Simulation summary

Calculations on IrF* → Ir* + F* on Ir(211) with harmonic transition-state theory on rev-vdW-DF2 (remark: this method missed its lab check on barriers) yield a log10 of the forward rate coefficient in s⁻¹ at 200 °C of 3.8, a log10 of the forward rate coefficient in s⁻¹ at 300 °C of 5.3, a log10 of the forward rate coefficient in s⁻¹ at 400 °C of 6.3 and a log10 of the reverse rate constant in s⁻¹ at 300 °C, per site at unit coverages of 9.2.

With harmonic transition-state theory on RPBE//rev-vdW-DF2, we obtain for the dissociation of adsorbed CH3CHOH into adsorbed CH3CHO and H on W(110) a log10 of the forward rate coefficient in s⁻¹ at 200 °C of 7.9, a log10 of the forward rate coefficient in s⁻¹ at 300 °C of 8.8, a log10 of the forward rate coefficient in s⁻¹ at 400 °C of 9.4 and a log10 of the reverse rate constant in s⁻¹ at 300 °C, per site at unit coverages of -2.9.

Calculations on the reaction RuO(dmbd)* → Ru(dmbd)* + O* on Ru(0001) (dmbd: 2,3-dimethylbutadiene) with harmonic transition-state theory on RPBE//rev-vdW-DF2 yield a log10 of the forward rate coefficient in s⁻¹ at 200 °C of 12.0, a log10 of the forward rate coefficient in s⁻¹ at 300 °C of 12.1, a log10 of the forward rate coefficient in s⁻¹ at 400 °C of 12.1 and a log10 of the reverse rate constant in s⁻¹ at 300 °C, per site at unit coverages of 5.8.

With harmonic transition-state theory on optB88-vdW//rev-vdW-DF2, we obtain for the dissociation of adsorbed CHOH into adsorbed HCO and H on the Al/Ni-terminated NiAl(110) surface (remark: the same calculation in rev-vdW-DF2 missed its lab check on barriers) a log10 of the forward rate coefficient in s⁻¹ at 200 °C of 8.0, a log10 of the forward rate coefficient in s⁻¹ at 300 °C of 8.9, a log10 of the forward rate coefficient in s⁻¹ at 400 °C of 9.5 and a log10 of the reverse rate constant in s⁻¹ at 300 °C, per site at unit coverages of 2.9.

Calculations on the removal of one Cl from adsorbed cyclopentadienyltitanium trichloride by AlCl2* to give CpTiCl2* and AlCl3* on Al-terminated Al3Ti(110) with harmonic transition-state theory on r2SCAN+rVV10//rev-vdW-DF2 (remark: the same calculation in rev-vdW-DF2 missed its lab check on barriers; may include the slab's own magnetism; the path may rise further; only an estimate, as no saddle converged) yield a common logarithm of the rate constant of the forward reaction in s⁻¹ per site, at 200 °C and unit coverages of 11.2, a common logarithm of the rate constant of the forward reaction in s⁻¹ per site, at 300 °C and unit coverages of 11.4, a common logarithm of the rate constant of the forward reaction in s⁻¹ per site, at 400 °C and unit coverages of 11.5 and a log10 of the reverse rate constant in s⁻¹ at 300 °C, per site at unit coverages of 3.1.

Calculations on the surface reaction SiCl* + H* → HCl* + Si* on the Si-terminated CoSi2(111) surface with harmonic transition-state theory on rev-vdW-DF2 (remark: this method missed its lab check on barriers) yield a common logarithm of the rate constant of the forward reaction in s⁻¹ per site, at 200 °C and unit coverages of -4.0, a common logarithm of the rate constant of the forward reaction in s⁻¹ per site, at 300 °C and unit coverages of -0.9, a common logarithm of the rate constant of the forward reaction in s⁻¹ per site, at 400 °C and unit coverages of 1.4 and a log10 of the reverse rate constant in s⁻¹ at 300 °C, per site at unit coverages of 8.9.

With harmonic transition-state theory on optB88-vdW//rev-vdW-DF2, we obtain for I transfer to the surface, SiI3OC(CH3)(CHC(CH3)(O))* → SiI2OC(CH3)(CHC(CH3)(O))* + I*, on Si-terminated NiSi2(111) (remark: the same calculation in rev-vdW-DF2 missed its lab check on barriers; a lower, chelated state may have been missed) a log10 of the forward rate coefficient in s⁻¹ at 200 °C of 8.3, a log10 of the forward rate coefficient in s⁻¹ at 300 °C of 9.2 and a log10 of the forward rate coefficient in s⁻¹ at 400 °C of 9.8.

With harmonic transition-state theory on optB88-vdW//rev-vdW-DF2, we obtain for the surface reaction CH3CH2C(C)O* + O* ⟶ CH3CHC(C)O* + OH* on the Mo(321) slab (remark: the same calculation in rev-vdW-DF2 missed its lab check on barriers) a common logarithm of the rate constant of the forward reaction in s⁻¹ per site, at 200 °C and unit coverages of 0.3, a common logarithm of the rate constant of the forward reaction in s⁻¹ per site, at 300 °C and unit coverages of 2.5, a common logarithm of the rate constant of the forward reaction in s⁻¹ per site, at 400 °C and unit coverages of 4.1 and a log10 of the reverse rate constant in s⁻¹ at 300 °C, per site at unit coverages of 7.6.

With harmonic transition-state theory on RPBE//rev-vdW-DF2, we obtain for the reaction Al(CH3)(Cp)* → Al(CH3)* + (Cp)* on Al-terminated γ-TiAl(110) a log10 of the forward rate coefficient in s⁻¹ at 200 °C of 10.2, a log10 of the forward rate coefficient in s⁻¹ at 300 °C of 10.7, a log10 of the forward rate coefficient in s⁻¹ at 400 °C of 11.0 and a log10 of the reverse rate constant in s⁻¹ at 300 °C, per site at unit coverages of 6.1.

Calculations on the formation of SiH2Cl* and an adsorbed chlorine atom from SiH2Cl2* on silicon-terminated C49-type TiSi2(021) (Miller indices for a < c < b) with harmonic transition-state theory on optB88-vdW//rev-vdW-DF2 (remark: the same calculation in rev-vdW-DF2 missed its lab check on barriers; DFT didn't follow the whole path) yield a log10 of the forward rate coefficient in s⁻¹ at 200 °C of 7.0, a log10 of the forward rate coefficient in s⁻¹ at 300 °C of 7.7, a log10 of the forward rate coefficient in s⁻¹ at 400 °C of 8.3, a log10 of the reverse rate constant in s⁻¹ at 300 °C, per site at unit coverages of -1.5 and a common logarithm of the reaction probability per molecule striking the surface from the gas at 300 °C of -4.6.

Calculations on the dissociation of adsorbed CH3C(O)NCH into adsorbed CH3C(O)NC and H on Rh(111) with harmonic transition-state theory on rev-vdW-DF2 (remark: this method missed its lab check on barriers; the saddle has no imaginary mode on a rigid slab) yield a log10 of the forward rate coefficient in s⁻¹ at 200 °C of 9.4, a log10 of the forward rate coefficient in s⁻¹ at 300 °C of 10.2, a log10 of the forward rate coefficient in s⁻¹ at 400 °C of 10.7 and a log10 of the reverse rate constant in s⁻¹ at 300 °C, per site at unit coverages of 5.6.

Calculations on the reaction of adsorbed H2 with adsorbed Cl to give adsorbed HCl and adsorbed H on the Si-terminated (10-12) surface of TaSi2 with harmonic transition-state theory on optB88-vdW//rev-vdW-DF2 (remark: the same calculation in rev-vdW-DF2 missed its lab check on barriers) yield a common logarithm of the rate constant of the forward reaction in s⁻¹ per site, at 200 °C and unit coverages of -2.0, a common logarithm of the rate constant of the forward reaction in s⁻¹ per site, at 300 °C and unit coverages of -0.1, a common logarithm of the rate constant of the forward reaction in s⁻¹ per site, at 400 °C and unit coverages of 1.3 and a log10 of the reverse rate constant in s⁻¹ at 300 °C, per site at unit coverages of 9.2.

Calculations on the dissociation of adsorbed SiH2Cl into adsorbed SiH2 and Cl on Ni(111) with harmonic transition-state theory on optB88-vdW//rev-vdW-DF2 (remark: the same calculation in rev-vdW-DF2 missed its lab check on barriers) yield a log10 of the forward rate coefficient in s⁻¹ at 200 °C of 9.5, a log10 of the forward rate coefficient in s⁻¹ at 300 °C of 10.0, a log10 of the forward rate coefficient in s⁻¹ at 400 °C of 10.3 and a log10 of the reverse rate constant in s⁻¹ at 300 °C, per site at unit coverages of 8.1.

With harmonic transition-state theory on rev-vdW-DF2, we obtain for the dissociation of adsorbed TiH(NH2) into adsorbed Ti(NH2) and H on the N/Ti-terminated TiN(100) surface (remark: this method missed its lab check on barriers) a log10 of the forward rate coefficient in s⁻¹ at 200 °C of -4.2, a log10 of the forward rate coefficient in s⁻¹ at 300 °C of -1.1, a log10 of the forward rate coefficient in s⁻¹ at 400 °C of 1.0 and a log10 of the reverse rate constant in s⁻¹ at 300 °C, per site at unit coverages of 10.6.

Calculations on the reaction SiH2N(C(CH3)(NCH3))(CH3)* → SiHN(C(CH3)(NCH3))(CH3)* + H* on Co(0001) with harmonic transition-state theory on r2SCAN+rVV10//rev-vdW-DF2 (remark: the same calculation in rev-vdW-DF2 missed its lab check on barriers) yield a log10 of the forward rate coefficient in s⁻¹ at 200 °C of 8.5, a log10 of the forward rate coefficient in s⁻¹ at 300 °C of 9.3, a log10 of the forward rate coefficient in s⁻¹ at 400 °C of 9.8 and a log10 of the reverse rate constant in s⁻¹ at 300 °C, per site at unit coverages of 8.4.

Calculations on the dissociation of adsorbed CH3N(CH2)CH2CN(CH)CH3 into adsorbed CH3N(CH)CH2CN(CH)CH3 and H on the Al/Co-terminated CoAl(110) surface with harmonic transition-state theory on RPBE//rev-vdW-DF2 yield a log10 of the forward rate coefficient in s⁻¹ at 200 °C of 7.7, a log10 of the forward rate coefficient in s⁻¹ at 300 °C of 8.7, a log10 of the forward rate coefficient in s⁻¹ at 400 °C of 9.4 and a log10 of the reverse rate constant in s⁻¹ at 300 °C, per site at unit coverages of 7.2.

Calculations on CH3CHCH* dissociation to CH2CHCH* + H* on Si-terminated RhSi(011), a MnP-type structure indexed with b < a < c with harmonic transition-state theory on RPBE//rev-vdW-DF2 yield a log10 of the forward rate coefficient in s⁻¹ at 200 °C of 0.3, a log10 of the forward rate coefficient in s⁻¹ at 300 °C of 2.3, a log10 of the forward rate coefficient in s⁻¹ at 400 °C of 3.7 and a log10 of the reverse rate constant in s⁻¹ at 300 °C, per site at unit coverages of 5.6.

With harmonic transition-state theory on optB88-vdW//rev-vdW-DF2, we obtain for the reaction Sc(MeCp)* → Sc(cyclo[C(CH2)CHCHCHCH])* + H* on Al/Sc-terminated Al3Sc(111) (remark: the same calculation in rev-vdW-DF2 missed its lab check on barriers; the barrier may be too low, as DFT didn't follow the whole path) a log10 of the forward rate coefficient in s⁻¹ at 200 °C of 3.3, a log10 of the forward rate coefficient in s⁻¹ at 300 °C of 4.9, a log10 of the forward rate coefficient in s⁻¹ at 400 °C of 6.1 and a log10 of the reverse rate constant in s⁻¹ at 300 °C, per site at unit coverages of 6.8.

With harmonic transition-state theory on rev-vdW-DF2, we obtain for the elementary step SiF2I* → SiF2* + I* on the Si-terminated (011) surface of PtSi (axes b < a < c) (remark: this method missed its lab check on barriers) a log10 of the forward rate coefficient in s⁻¹ at 200 °C of 12.0, a log10 of the forward rate coefficient in s⁻¹ at 300 °C of 12.1, a log10 of the forward rate coefficient in s⁻¹ at 400 °C of 12.2 and a log10 of the reverse rate constant in s⁻¹ at 300 °C, per site at unit coverages of 8.2.

With harmonic transition-state theory on RPBE//rev-vdW-DF2, we obtain for the reaction Mo((CH3)3CN)2* → Mo(CH3C(CH2)(CH3)N)((CH3)3CN)* + H* on Si-terminated Mo3Si(110) a log10 of the forward rate coefficient in s⁻¹ at 200 °C of 1.8, a log10 of the forward rate coefficient in s⁻¹ at 300 °C of 3.6, a log10 of the forward rate coefficient in s⁻¹ at 400 °C of 5.0 and a log10 of the reverse rate constant in s⁻¹ at 300 °C, per site at unit coverages of 10.2.

Calculations on the reaction CH3CHCH* → CH2CHCH* + H* on Si-terminated tetragonal WSi2(112) with harmonic transition-state theory on rev-vdW-DF2 (remark: this method missed its lab check on barriers) yield a log10 of the forward rate coefficient in s⁻¹ at 200 °C of 5.8, a log10 of the forward rate coefficient in s⁻¹ at 300 °C of 6.8, a log10 of the forward rate coefficient in s⁻¹ at 400 °C of 7.6 and a log10 of the reverse rate constant in s⁻¹ at 300 °C, per site at unit coverages of 4.6.

With harmonic transition-state theory on r2SCAN+rVV10//rev-vdW-DF2, we obtain for the surface step Cu(C2H5)* + H* → Cu* + C2H6* on a Cu(111) surface (remark: the same calculation in rev-vdW-DF2 missed its lab check on barriers; the saddle is only one stage's, and another may be higher; DFT didn't follow the whole path) a common logarithm of the rate constant of the forward reaction in s⁻¹ per site, at 200 °C and unit coverages of 5.2, a common logarithm of the rate constant of the forward reaction in s⁻¹ per site, at 300 °C and unit coverages of 6.6, a common logarithm of the rate constant of the forward reaction in s⁻¹ per site, at 400 °C and unit coverages of 7.6 and a log10 of the reverse rate constant in s⁻¹ at 300 °C, per site at unit coverages of 2.6.

Calculations on Mo(HCl)NCl2* dissociation to MoNCl2* + HCl* on β-Mo2N(001) (Mo/N termination) with harmonic transition-state theory on RPBE//rev-vdW-DF2 (remark: a bond is so stretched that an adsorbate may be little more than its pieces) yield a log10 of the forward rate coefficient in s⁻¹ at 200 °C of 12.6, a log10 of the forward rate coefficient in s⁻¹ at 300 °C of 12.6 and a log10 of the forward rate coefficient in s⁻¹ at 400 °C of 12.6.

With harmonic transition-state theory on rev-vdW-DF2, we obtain for the reaction SiF2I2* → SiFI2* + F* on Ni-terminated δ-Ni2Si(100) (axes b < a < c) (remark: this method missed its lab check on barriers; the path may rise further; only an estimate, as no saddle converged; further bonds break past the saddle) a log10 of the forward rate coefficient in s⁻¹ at 200 °C of 9.8, a log10 of the forward rate coefficient in s⁻¹ at 300 °C of 10.2, a log10 of the forward rate coefficient in s⁻¹ at 400 °C of 10.5, a log10 of the reverse rate constant in s⁻¹ at 300 °C, per site at unit coverages of 3.5 and a common logarithm of the reaction probability per molecule striking the surface from the gas at 300 °C of 0.0.